[ωB97X-D3(BJ)] gaseous ZrCp(NH2)2⁺, singlet, cation of: diamido(cyclopentadienyl)zirconium: shortest center-to-ligand Zr-C distance = 2.450 Å, largest Zr–C separation between centre and ligand = 2.478 Å, Zr(center)–N(ligand) distance = 1.998 Å, ∠Cp–Zr–N = 117 °, N–Zr–N angle = 114 °
[r²SCAN+rVV10 on rescaled rev-vdW-DF2 geometries] one Ni dopant at a first-layer Pt lattice site of the Pt(111) slab (remark: the same calculation in rev-vdW-DF2 missed its lab check on pure metals; reference state: magnetic, but relaxed without spin): ΔE_seg (this site minus the equivalent site at 4.6 Å depth) = 0.61 eV